First-principles data

Task: estimate the PET-MAD-S 1.6 (machine-learned potential) result for Mo2VSi2 [P4/mbm] (+2.4% biaxial strain in the (001) plane).
Answer: volume per atom 14.2 Å³/atom

Task: estimate the r2SCAN+rVV10 result for monoclinic copper ruthenium bromide (CuRuBr6) [C2/m].
Answer: volume per atom 26.5 Å³/atom